First-principles data

| crystal | case | functional | remark | D(0 K) [eV] |
|---|---|---|---|---|
| gas-phase dissociation n-C3F7OCH3⁺ (in loosely held pieces) → CH3OCFCF2CF3 + F⁺ | parent molecule: heptafluoropropyl methyl ether | ωB97M-V//ωB97X-D3(BJ) | not checked against measurements | 11.64 |
| gas-phase dissociation Ta(NtBu)(NEtMe)2⁻ → Ta(NEtMe)2⁻ + NtBu | - | ωB97M-V//ωB97X-D3(BJ) | not checked against measurements; a ground state's spin is unsure | 6.27 |